{"formula": "Rb2GdScO4", "sg": "Pnnm", "xc": "r²SCAN+rVV10", "E_f [eV atom⁻¹]": -2.9}